Calculated properties

According to DFT (r2SCAN), Hg2STe [P3m1] has a stiffness matrix element C44 of 10.90 GPa, a VRH Poisson's ratio of 0.369, a polycrystalline longitudinal elastic wave velocity v_l of 2.873 km s⁻¹, a v_t (polycrystal) of 1.310 km s⁻¹ and a Debye temperature Θ_D from the average sound velocity of 140.3 K.